LAK on r2SCAN geometries run on low-density amorphous InGaZnO4 (4.75 g/cm³), O atom (bonded to 2 Ga and 2 Zn at 1.88 to 2.35 Å), quenched, defect-free, sample ID 8 (remark: such values missed their lab check; a learned potential made the glass; the sign means little, as η is near 1) finished: quadrupole coupling C_Q of ¹⁷O = 3.30 MHz